Ta7V (R-3m, No. 166) / revTPSS / average DOS within approximately ±0.2 eV of the Fermi level: 1.420 states/eV per atom
CoIr (P3m1) / PBEsol+DMFT / max. long-lived d moment (PM state): 0.772 μ_B / largest instantaneous d-shell moment m_inst: 1.626 μ_B / effective mass enhancement: 1.936
Co7Pd (P-6m2) / MEAM (force field) / Hill shear modulus: 100.4 GPa / Young's modulus (Voigt–Reuss–Hill average): 264.5 GPa / C11: 421.4 GPa / C12: 175.8 GPa / C13: 156.2 GPa / C33: 363.0 GPa
manganese aluminum (Pm-3m, No. 221), -1.5% [111] uniaxial strain / CHGNet 0.3.0 (machine-learned potential) / volume: 12.8 A^3/atom